Calculated properties

formula  system  method  result
fourth intermediate in the aqueous cleavage of the Zr-O bond of Zr(OH)2F-OZr(OH)3 (a cluster model of ZrO2) by H2O2 (keeping its O-O bond)  3 further explicit waters, etchant at 1 mol/L, a path on which the metal first binds the new group; at this point: with the bond whole and a new group other than water on the metal  B3LYP-D4/C-PCM  zirconium–oxygen separation along the bond to the leaving group 2.157 Å
TS4 of Zr-O bond breaking in ZrF3-OZr(OH)3 (ZrO2 cluster model) by H3PO4 in water  3 further explicit waters, etchant at 1 mol/L, a path on which the metal first binds the new group; at this point: Zr-O breaks  B3LYP-D4/C-PCM  zirconium–oxygen separation along the bond to the leaving group 2.957 Å; magnitude of the imaginary frequency ν‡ 102 1/cm
second transition state in the aqueous cleavage of the Zr-O bond of Zr(OSiH3)2(OH)-OSiH3 (a cluster model of a silicate of Zr) by H2O2 (keeping its O-O bond)  3 further explicit waters, etchant at 1 mol/L, a path on which the metal first binds the new group; at this point: 2 H transfers  B3LYP-D4/C-PCM  zirconium–oxygen separation along the bond to the leaving group 2.028 Å; magnitude of the imaginary frequency ν‡ 487 1/cm
aqueous species ZrF3–OSi(OH)3  initial state, bond at the dash not yet attacked  B3LYP-D4/C-PCM  zirconium–oxygen separation along the bond to the leaving group 1.943 Å